{"compound": "Ta11V4", "space_group": "P4_2/mnm, No. 136", "method": "MS2", "cell volume per atom [A^3/atom]": 16.7}
{"compound": "Fe2Co4GaSi", "space_group": "R-3m, No. 166", "method": "r2SCAN meta-GGA", "compression modulus [GPa]": 222}
{"compound": "Hf3Sn", "space_group": "P6_3/mmc, No. 194", "system": "(20-21) surface", "method": "r2SCAN+rVV10", "WF [eV]": 4.16}
{"compound": "SrPd2Zn3", "space_group": "P6/mmm, No. 191", "system": "(21-30) surface", "method": "r2SCAN meta-GGA", "surface energy [J/m²]": 1.03}
{"compound": "ScFeCo2", "space_group": "R-3m, No. 166", "system": "(0001) surface", "method": "r2SCAN meta-GGA", "ΔE_H* (r2SCAN) [eV]": -0.72, "DFT-r2SCAN CH3 adsorption energy [eV]": -0.22, "E_ads(H) − E_ads(CH3) (r²SCAN) [eV]": -0.50}
{"compound": "ScZr2Sb", "space_group": "P42/mmc", "system": "(221) surface", "method": "r2SCAN meta-GGA", "WF [eV]": 3.44}
{"compound": "LaPd3Se4", "space_group": "Pm-3n, No. 223", "system": "(221) surface", "method": "r2SCAN meta-GGA", "surface energy [J/m²]": 0.73}
{"compound": "TiV2O7", "space_group": "Pa-3, No. 205", "system": "neutral vanadium-site vacancy (v_V)", "method": "r2SCAN+U", "change in total supercell magnetisation on introducing a vacancy [μ_B]": 1}
{"compound": "tetragonal double perovskite strontium iron niobate", "method": "r2SCAN+U", "cell volume per atom [A^3/atom]": 12.5}
{"compound": "LaCo8Si5", "space_group": "Cm, No. 8", "system": "non-spin-polarized", "method": "r2SCAN meta-GGA", "ΔH_f [eV per atom]": -0.37}
{"compound": "Sr2MnZrO6", "space_group": "Fm-3m, No. 225", "method": "r2SCAN+U", "D_calc [g/cm³]": 5.58}
{"compound": "ZrV2Se4", "space_group": "C2/m, No. 12", "method": "r2SCAN meta-GGA", "area-weighted mean surface energy from the Wulff construction [J/m²]": 0.506, "area fraction of the dominant facet family in the Wulff shape [%]": 58, "Wulff shape flatness": 2.53, "particle elongation (Gibbs–Wulff construction)": 1.09, "sphericity (Wulff construction)": 0.76, "formation energy E_f of 5 nm NPs [eV per atom]": -1.131}